First-principles data

SOGGA11 run on monoclinic barium cadmium arsenide (Ba₂Cd₂As₃) (C2/m), neutral As monovacancy (8-fold site), supercell of 42 atoms finished: calculated widest gap near the Fermi level = 0.383 eV, calculated gap between filled and empty levels = 0.000 eV
HSEsol run on Sr2MnTe2F2 (P-4m2), Cu substituting for Mn, 1 in 4 finished: calculated widest gap near the Fermi level = 1.997 eV, calculated gap between filled and empty levels = 0.000 eV, net spin moment of the cell = 4 μB, largest spin moment on one atom = 4.505 μB
HSE12 run on monoclinic Ag2 Ge1 Rb2 S4 (C2/c), substitutional P impurity at the S site (site 2 of 2), on 1 of 16 sublattice sites (remark: doubtful) finished: calculated widest gap near the Fermi level = 1.657 eV
r2SCAN meta-GGA run on K2NaIrH6 (Fm-3m), Pt substituting for Ir, 1 in 4 finished: calculated widest gap near the Fermi level = 2.367 eV, calculated gap between filled and empty levels = 0.000 eV
DSH run on monoclinic As2 Ba1 Mn1 O8 (C2/m), neutral O monovacancy (site 1 of 3), supercell of 36 atoms (remark: not the ground state) finished: calculated widest gap near the Fermi level = 3.533 eV, calculated gap between filled and empty levels = 3.533 eV, net spin moment of the cell = 9 μB, largest spin moment on one atom = 3.556 μB
GAM run on triclinic ordered GaP₀.₈₇₅As₀.₁₂₅ (P1), neutral Ga monovacancy (site 2 of 8), supercell of 32 atoms (remark: doubtful: the moment doesn't fit the electron count, so bands are partly filled on this k-mesh) finished: calculated widest gap near the Fermi level = 1.535 eV, calculated gap between filled and empty levels = 0.000 eV
HSE06 hybrid DFT run on monoclinic copper(II) orthovanadate (Cu₃V₂O₈) (P2₁/c), substitutional Se impurity at the O site (site 2 of 4), on 1 of 16 sublattice sites (remark: not the ground state; doubtful) finished: calculated widest gap near the Fermi level = 1.871 eV [experiment: undoped Cu3V2O8 (phase not stated): band gap = 2.28 eV (hydrothermal sample, PVP-assisted)]
HSE06 hybrid DFT run on Mg2C3 (Pnnm) finished: calculated widest gap near the Fermi level = 2.440 eV, calculated gap between filled and empty levels = 2.440 eV
DD-r2SCANH run on SrSbO2Cl (Cmcm), neutral Sb vacancy, 30-atom cell finished: calculated widest gap near the Fermi level = 2.788 eV, calculated gap between filled and empty levels = 0.499 eV, net spin moment of the cell = 1 μB, largest spin moment on one atom = 0.209 μB
sX-LDA run on SrSnHf2O6 (R3) finished: calculated widest gap near the Fermi level = 3.778 eV, calculated gap between filled and empty levels = 3.778 eV
HSE06 hybrid DFT run on orthorhombic Ga2 O8 Sb1 Ta1 (Cmmm) finished: calculated widest gap near the Fermi level = 3.489 eV, calculated gap between filled and empty levels = 3.489 eV
DD-RSH-CAM run on orthorhombic ordered AlP₀.₂₅As₀.₇₅ (Pmn2₁) finished: calculated widest gap near the Fermi level = 2.174 eV, calculated gap between filled and empty levels = 2.174 eV